Computed values

indium lead sulfide (InPbS) (R-3m, #166), P = 2 GPa by rev-vdW-DF2 => density of states within about 0.2 eV of the Fermi level 0.542 states/eV per atom
L10 NiCu (P4/mmm), -2.4% biaxial strain in the (001) plane, other dimensions held by DFT-r2SCAN (remark: doubtful) => density of states within about 0.2 eV of the Fermi level 0.944 states/eV per atom
TaMoCo3Ni3 (Pm), -2.25% biaxial strain in the (001) plane, other dimensions held by DFT-PBEsol => density of states within about 0.2 eV of the Fermi level 0.595 states/eV per atom, energy relative to the unstrained cell 25.94 meV/atom, mean in-plane stress, positive in tension -16.93 GPa
CdSiN2 (P-6m2, #187), in the unit cell of ZnSiN2 by DFT-r2SCAN => density of states within about 0.2 eV of the Fermi level 0.328 states/eV per atom, mean Fermi velocity 3.915 10⁵ m/s
MnCoPt3Ni3 (P-4m2) by DFT-PBEsol => density of states within about 0.2 eV of the Fermi level 1.019 states/eV per atom, spin polarisation near the Fermi level -54.68 %, largest spin moment on one atom 3.501 μB
tungsten nitride (WN) (P6_3mc, #186), under biaxial strain of +4.5% in the (0001) plane, other dimensions fixed by DFT (LDA) => density of states within about 0.2 eV of the Fermi level 0.766 states/eV per atom, mean Fermi velocity 3.473 10⁵ m/s
MnCoNi6 (P4/mmm), +4.5% shear strain between [100] and [001] by DFT-PBE => density of states within about 0.2 eV of the Fermi level 1.168 states/eV per atom, spin polarisation near the Fermi level -64.43 %, largest spin moment on one atom 3.387 μB, energy relative to the unstrained cell 9.195 meV/atom, shear stress 5.823 GPa
Pt-Ag-Li-In compound Pt4AgLiIn2 (P4/mmm, #123), in the unit cell of Pt4AgCuIn2 by DFT (LDA) => density of states within about 0.2 eV of the Fermi level 0.265 states/eV per atom